| crystal | symmetry | functional | result |
|---|---|---|---|
| monoclinic gallium aluminum antimonide GaAl$_2$Sb$_3$ | Cc, #9 | HSE06@PBE | calculated band gap 1.5 eV |
| orthorhombic MgNbPBr | Pmm2, #25 | WC | density of states within about 0.2 eV of the Fermi level 0.633 states/eV per atom; mean Fermi velocity 3.490 10⁵ m/s |
| ScInO3 | R3c | DFT (LDA) | calculated band gap 2.7 eV |
| ZnPbCl6 | R-3 | HSE06@PBE | calculated smallest direct gap 1.638 eV |